First-principles data

Sc3RhGaAl2Sn2 [Amm2], (010) surface, 6.0 Å film by PBEsol => surface energy per unit area 1.20 J/m2
MgSn2O3 [Pmmn], sheet, 2 layers by r2SCAN+rVV10 => electron affinity χ 2.89 eV
VPt3S4Se4 [Pm] by rVV10 => enthalpy of formation -0.47 eV per atom
Pt2Te2Se3S5 [P1] by r2SCAN (remark: doubtful: it includes the strain energy of another functional's geometry) => enthalpy of formation -0.14 eV per atom
W2MoSiC4 [P3m1], (11-20) surface, 6.2 Å film by r2SCAN (remark: doubtful: the cells may differ in a second way, such as a distortion that only some of them made, so their differences needn't come from the stated change) => surface energy per unit area 1.54 J/m2
ordered In1.5Al0.5Se3 [Cm], Sn atom occupying an In lattice site (4-fold site), 1-in-12 replacement by r2SCAN+rVV10 (remark: doubtful) => total spin moment ms of the cell 0.353 μB, highest spin moment of any atom 0.056 μB
HfNb2Fe9 [R-3m], Zr atom occupying a Nb lattice site, 1-in-6 replacement by optPBE-vdW => density of states N(E) averaged over approximately EF ± 0.4 eV 1.236 states/eV per atom, spin polarization ratio near the Fermi energy -12.80 %, total spin moment ms of the cell 28.99 μB, highest spin moment of any atom 1.537 μB
(110)-oriented Y2ZnAl surface [Fm-3m], film 7.5 angstroms in thickness by HISS (remark: doubtful: it includes the strain energy of another functional's geometry) => surface energy per unit area 1.23 J/m2
rubidium hexachlorotellurate (Rb2TeCl6) [I4/m], (101) surface, film 17.7 angstroms in thickness by PBEsol => electron affinity χ 3.57 eV
(001)-oriented rock-salt scandium arsenide surface [Fm-3m], film 13.5 angstroms in thickness by r2SCAN => surface energy per unit area 0.74 J/m2
Co8Pd [I4/mmm], Ru atom occupying a Co lattice site (next to 10 Co and 2 Pd), 1-in-24 replacement by r2SCAN => density of states N(E) averaged over approximately EF ± 0.4 eV 0.796 states/eV per atom, spin polarization ratio near the Fermi energy -64.68 %, highest spin moment of any atom 1.946 μB
NbNiCuAl [F-43m] by r2SCAN+rVV10 => density of states N(E) averaged over approximately EF ± 0.2 eV 0.528 states/eV per atom, average Fermi velocity 3.975 10⁵ m/s